First-principles data

Q: What does r2SCAN+rVV10//rev-vdW-DF2 give for the reaction SiH3CH3* → CH3* + SiH3* on Si-terminated PtSi(011) (axes b < a < c) precovered with 3.8 CH2CHCH2 per nm² (1.58 nm² cell) (remark: not checked against measurements)?
A: The ΔE of reaction with adsorbates at infinite separation is -0.51 eV.

Task: estimate the r2SCAN+rVV10//rev-vdW-DF2 result for splitting of CH₃CH* into co-products CH₃* and CH* on the (100) face of iridium (remark: not checked against measurements).
Answer: ΔE of reaction with adsorbates at infinite separation -0.69 eV